## W2Mo5 (space group C2/m), (001) surface, 10.5 Å film
DFT (PBE) results
mean distance to the closest neighbouring atom: 2.632 angstrom
extent of the slab's atomic coordinates along the surface normal: 9.301 angstrom
closest atom–atom distance: 2.576 angstrom

## (10-10)-oriented ScAlN2 surface (space group R-3m, rhombohedral), 3.5 Å film
DFT (PBE) results
IP: 4.2 eV

## Ge4S2SeTe (space group Pm, monoclinic)
r²SCAN+rVV10 results
mean atomic volume: 24 A^3/atom

## monoclinic chromium(III) chloride, atomically thin sheet, 2 layers
SCAN results
electron affinity χ: 4.6 eV

## (100)-oriented Cu3Ti-type Cu3Sn surface, 6.4 Å film
r2SCAN meta-GGA results
remark: doubtful: it includes the strain energy of another functional's geometry
surface energy γ: 1.0 J/m2

## ScInAl2O6 (space group R3), neutral F interstitial, 40-atom cell
DFT (PBE) results
net magnetic moment of the simulation cell (spin only): 1 μ_B
highest spin magnetic moment among all atomic sites: 0.150 μ_B

## (11-20)-oriented LiAuSn surface (space group P63/mmc, hexagonal), 7.1 Å film
DFT (PBE) results
surface energy γ: 0.6 J/m2

## MoReSe3S, atomically thin sheet
DFT (PBEsol) results
ΔEf: -0.5 eV atom⁻¹

## Mg3GaAlO6 (space group R3m, rhombohedral)
DFT (PBE) results
lattice parameter a: 3.217 angstrom
unit-cell edge length c: 41.13 angstrom

## (11-20)-oriented RuCoCu2 surface (space group P3m1, trigonal), 3.9 Å film
DFT (PBEsol) results
total magnetic moment per atom: 0.5 μB/atom

## Ca3AsCl3 (space group Pm-3m, cubic), neutral vacancy on the chlorine sublattice (VCl), 28-atom cell
r2SCAN meta-GGA results
net magnetic moment of the simulation cell (spin only): 0.999 μ_B
highest spin magnetic moment among all atomic sites: 0.032 μ_B

## (100)-oriented Li3AgCl3Br surface (space group I4mm, tetragonal), 10.3 Å film
HSE03 results
calculated lowest direct band-gap energy E_dir: 4.641 eV

## (010)-oriented niobium pentoxide surface (space group Pmmn, orthorhombic), 6.4 Å film
DFT (PBEsol) results
remark: doubtful: it includes the strain energy of another functional's geometry
surface energy γ: 0.8 J/m2

## WMoTe4 (space group Pmmn, orthorhombic)
rev-vdW-DF2 results
calculated lowest direct band-gap energy E_dir: 0.824 eV

## hafnium disulfide (space group P63/mmc, hexagonal), atomically thin sheet, 4 layers
HSE06 hybrid DFT results
electron affinity χ: 5.9 eV

## BiSbS3 (space group R3m, rhombohedral), atomically thin sheet, 3 layers
DFT-LDA results
remark: doubtful
IP: 6.0 eV

## In6P4SbAs (space group C222, orthorhombic)
GFN1-xTB (tight binding) results
transverse wave speed cT in a polycrystalline solid: 1.777 km/s
ΘD (elastic): 196.9 K

## YPtBi (space group F-43m), Sb substituting for Bi, 1 in 8
DFT (PBEsol) results
remark: doubtful: it includes the strain energy of another functional's geometry
substitutional energy: -0.5 eV

## GaAl2P2As (space group Imm2), (100) surface, 11.7 Å film
DFT (PBEsol) results
surface energy γ: 0.9 J/m2

## In6PAs4Sb (space group Pm), neutral In-on-As antisite (site 1 of 4), 24-atom cell
r2SCAN meta-GGA results
mean outward displacement of first-shell atoms from the defect site: 0.123 angstrom
maximum atomic displacement in the host lattice: 0.169 angstrom

## TaNb2C3 (space group P-3m1), Ti substituting for Nb, 1 in 8
DFT (PBEsol) results
substitutional energy: -0.8 eV

## HZO (space group Pc, monoclinic), neutral vacancy on the zirconium sublattice (VZr), 24-atom cell, from the pure elements
MACE-MPA-0 (machine-learned potential) results
defect formation energy: 15.3 eV

## CrFeRh2 (space group Pmmm)
MACE-MPA-0 (machine-learned potential) results
remark: without LO-TO splitting
maximum zone-center phonon frequency (no LO-TO splitting): 208 1/cm

## (10-10)-oriented 4H-silicon carbide surface, 8.0 Å film, hydrogen-capped
HSE06@PBE results
electron affinity χ: 1.9 eV